Simulation summary

## CaLaPd2In4 (Amm2, #38)
r2SCAN meta-GGA results
enthalpy of formation: -0.75 eV atom⁻¹

## WAl3 (C2/m)
r2SCAN meta-GGA results
plasma frequency ωp: 0.75 eV
square root of the mean-square Fermi velocity: 2.99 ×10⁵ m/s
ρ0 × λ: 308 ×10⁻¹⁶ Ω m²
minimum plasma frequency: 0.60 eV
plasma frequency along the direction where it is highest: 0.92 eV
resistivity–mean free path product along the best axis: 234 ×10⁻¹⁶ Ω m²